compound	symmetry	functional	remark	Y₂PTe–Y₂PS mixing energy (R3̄m endmembers as reference) [meV atom⁻¹]
monoclinic Y₆P₃Te₂S	#12	DFT-LDA	doubtful: it includes the strain energy of another functional's geometry	33.90